Calculated properties

Crystal; Symmetry; System; Functional; Remark; Result
HfZrO4; Pc; Al on Zr's site next to Ta on Hf's site, polar orthorhombic phase, Hf and Zr in alternate (001) planes, charge -2, atom: Al with 6 O at 1.90 to 2.03 Å, part of the defect; HSE06 ΔSCF on r2SCAN geometries; such values missed their lab check, which had only other elements; core-level Al 2p binding-energy shift (relative to Al on Hf's site at charge -1) -0.27 eV
wurtzite AlN; P63mc; Ca on Al's site next to a vacancy of N, charge 0, atom: Al with 3 N at 1.85 to 1.90 Å, 1.9 Å from the defect; PBEsol ΔSCF on r2SCAN geometries; such values missed their lab check, which had only other elements; core-level Al 2p binding-energy shift (relative to the perfect crystal) 0.13 eV
a-Al₂O₃/a-SiO₂ stack; -; "Al atom (bonded to 3 O at 1.74 to 1.89 Å and 1 Al at 2.67 Å; 1.4 Å from the defect's centre; at the interface) at an O vacancy (charge 0; 0.5 Å into the amorphous Al2O3 from the interface) in a stack"; r2SCAN ΔSCF on HSE06 geometries; "atoms' shifts narrowly missed their lab check; one small model of the interface; the frozen core made Al's shifts 12% off in test molecules"; core-level Al 2p binding-energy shift (relative to the same atom without the defect) -0.59 eV